Compound; Symmetry; System; measured; Theory; Remark; Result
rhombohedral Li3Ga2; R-3m, rhombohedral; -; -; DFT (LDA); -; density of states N(E) averaged over approximately EF ± 0.2 eV 0.182 states/eV per atom
Ta3Nb2C5; Immm; -; -; DFT (r2SCAN); doubtful; density of states N(E) averaged over approximately EF ± 0.4 eV 0.311 states/eV per atom
wurtzite AlN; P63mc; Ge substituting for N, under +2.4% of biaxial strain in the (0001) plane, 1 in 24; -; DFT-PBEsol; -; "M_tot per cell 1 μ_B; largest on-site spin moment 0.157 μ_B"
In3Al2As2Sb3; R3m; (11-20) surface, 4.4 Å film; -; revPBE+D3(BJ); -; VBM depth below vacuum 4.90 eV
SnGe4CSi14; P1; -; -; DFT (r2SCAN); -; mean Sn–neighbor distance (4 nearest neighbors) 2.547 Å
tetragonal HfZrO4; I41/a, tetragonal; -; -; DFT-PBE; doubtful; mh* (harmonic average over directions) 1.587 m0
orthorhombic Sr2Pb2O3S; Fmm2, orthorhombic; neutral O vacancy (site 1 of 2), 32 atoms per supercell, pure elements as reference; -; SevenNet-0 (machine-learned potential); doubtful: it includes the strain energy of another functional's geometry; formation enthalpy 2.88 eV
monoclinic Ge3Si3N8; Pm, monoclinic; neutral Si vacancy (site 2 of 3), 28 atoms per supercell, pure elements as reference; -; PET-OMat-S+D3(BJ) (machine-learned potential); -; formation enthalpy 11.23 eV
orthorhombic InAlAsSb; Pmm2, orthorhombic; neutral As-on-In antisite defect, 32-atom simulation cell; -; HSE06@PBE; -; "calculated largest Eg near the Fermi energy 0.505 eV; calculated gap between the highest occupied and lowest unoccupied levels 0.505 eV"
tetragonal LaNiBN; P4/nmm, tetragonal; neutral La vacancy, 32 atoms per supercell, pure elements as reference; -; AM05; doubtful: it includes the strain energy of another functional's geometry; formation enthalpy 4.63 eV
Ga3AlAs4; Cm; (010) surface, 6.1 Å film; Ga0.75Al0.25As (alloy, F-43m): band gap 1.81 eV (film, 300 K, direct, reflectivity); DFT-PBEsol; -; calculated electronic band gap 0.86 eV
zinc-blende InSb; -; (110)-oriented surface, 11.5 Å thick film; ionisation energy 4.77 eV (single crystal, (110) face, 300 K, p-type, 5e14 cm-3, photoelectric emission); DFT-PBEsol; -; VBM depth below vacuum 4.54 eV